Computed values

Sr2MnZnO2S2 (P3m1); PET-OMat-S (machine-learned potential); elastic stiffness constant C$_{44}$ 29.84 GPa; Poisson's ratio ν$_H$ in the Hill approximation 0.301; longitudinal acoustic velocity (polycrystalline average) 4.916 km s⁻¹; aggregate shear-wave velocity V$_S$ 2.621 km s⁻¹; Debye temperature from elastic constants 319.4 K
W$_2$B$_3$ (Cmcm); DFT-PBEsol; volume 9.3 Å³ per atom
SnCo$_2$Mn$_4$Si (P-4m2), (1,1) superlattice; DFT-PBEsol (remark: doubtful); magnetization M 0.75 μB/atom
A15 Cr$_3$Ge; DFT-PBEsol; calculated band-gap energy 0.00 eV [lab value: band gap = 0 eV (A15, a metal, no gap)]
A-type Nd$_2$O$_3$; DFT (r2SCAN) (remark: doubtful: the cell isn't fully relaxed); calculated band-gap energy 1.46 eV [lab value: band gap = 4.6 eV]
ordered Ta$_{0.5}$Nb$_{0.5}$Ir$_3$ (P-6m2), (1,1) superlattice; hybrid DFT (HSE06) (remark: doubtful: it includes the strain energy of another functional's geometry); ΔH$_f$ -0.82 eV atom⁻¹
LaAuCuGaSn (P4/nmm), 1 + 1 superlattice; PET-OMat-S (machine-learned potential); elastic stiffness constant C$_{44}$ 39.41 GPa; maximum phonon frequency at Γ (simulation cell) 222.7 cm⁻¹; Poisson's ratio ν$_H$ in the Hill approximation 0.332; longitudinal acoustic velocity (polycrystalline average) 3.598 km s⁻¹; aggregate shear-wave velocity V$_S$ 1.804 km s⁻¹; Debye temperature from elastic constants 216.6 K
Ni$_2$PdCo (R-3m); hybrid DFT (HSE06) (remark: doubtful: the cell isn't fully relaxed); volume 12.5 Å³ per atom
Po$_2$Bi$_2$S, two-dimensional structure, bilayer, one layer rotated by 180°, Po directly above Po; r2SCAN+D3(BJ); ionisation energy 4.96 eV
FeMn (Pm-3m); DFT (r2SCAN) (remark: doubtful: it includes the strain energy of another functional's geometry); ΔH$_f$ 0.30 eV atom⁻¹
Cd$_2$Zn$_2$Mg$_2$S$_4$TeSe (Cm), (1,1) superlattice; DFT (r2SCAN); ΔH$_f$ -1.02 eV atom⁻¹
Co$_2$Ir$_2$SiGe (P4mm), (1,1) superlattice; DFT-PBEsol; calculated band-gap energy 0.00 eV
MgAgSr$_2$ (P2$_1$/m); vdW-DF-cx; volume 33.6 Å³ per atom
PbMgSnSe3 (P3m1); rMS-RPBEl (remark: doubtful: it includes the strain energy of another functional's geometry); ΔH$_f$ -0.63 eV atom⁻¹
Nb$_2$LaSi$_2$C (P4/mmm); DFT-PBEsol; ΔH$_f$ -0.66 eV atom⁻¹
Y2SnGe (C2/m), 2 + 2 superlattice; DFT (r2SCAN); density ρ 6.097 g cm⁻³; ⟨d$_{NN}$⟩ 2.907 Å; unit cell dimension a 11.10 Å; b lattice parameter 4.372 Å; length of lattice vector c 8.288 Å; β (conventional cell) 90.48 deg
GaSe, two-dimensional structure; PBEsol+D3(BJ); CBM depth below vacuum 3.72 eV
ordered ZnS$_{0.5}$Te$_{0.5}$ (I-42d); SCAN+rVV10 (remark: doubtful: it includes the strain energy of another functional's geometry); ΔH$_f$ -0.67 eV atom⁻¹
Te$_2$Se, two-dimensional structure, parallel bilayer, Te-on-Te stacking; HSE12s (remark: doubtful: a label or description may not fit the structure that was computed); ionisation energy 5.93 eV
ScSF (P4/nmm); DFT (r2SCAN); electron effective mass m* 0.50 m_0
anti-NiAs-type NbN; DFT (r2SCAN); DOS within ~0.4 eV of E$_F$ 0.193 states/eV per atom
Sn$_2$Ti$_4$CP (P-3m1), (1,1) superlattice; PBEsol+DMFT; calculated band-gap energy 0.00 eV
FeAlAg$_2$Cl$_6$I$_2$ (P1), (1,1) superlattice; DFT (r2SCAN); ΔH$_f$ -1.04 eV atom⁻¹
PbTi$_2$ (Cmcm); TM; DOS within ~0.4 eV of E$_F$ 1.139 states/eV per atom
Ag$_4$Mg$_6$SrBa (Pmmm), (1,1) superlattice; DFT (r2SCAN); calculated band-gap energy 0.00 eV
Lu3AlO (Pm-3m); DFT-PBEsol; volume 18.9 Å³ per atom
CdMg$_3$Ca$_2$Ba$_2$ (Fmmm), (1,1) superlattice; DFT (r2SCAN); ΔH$_f$ -0.08 eV atom⁻¹
Bi$_2$Eu$_4$O (I4/mmm); hybrid DFT (HSE06); magnetization M 4.00 μB/atom
Cs$_6$TeSe$_5$ (P31m); mBJ; absorption edge at α = 10 μm⁻¹ 3.889 eV; reflectance R at λ = 589 nm 9.758 %; n(589 nm) 1.909; extinction coefficient k at 589 nm 0.005; n(193 nm) 1.790; extinction coefficient k at 193 nm 0.998
Pt$_3$Zn$_3$Ta$_2$ (Pmm2), (1,1) superlattice; hybrid DFT (HSE06); volume 15.5 Å³ per atom
InScAg$_2$S$_4$ (P222$_1$), (2,2) superlattice; DFT-PBEsol; ΔH$_f$ -0.76 eV atom⁻¹
GaAuCuLaGe (Imm2), (1,1) superlattice; DFT-PBEsol; aggregate shear-wave velocity V$_S$ 2.107 km s⁻¹; Debye temperature from elastic constants 263.0 K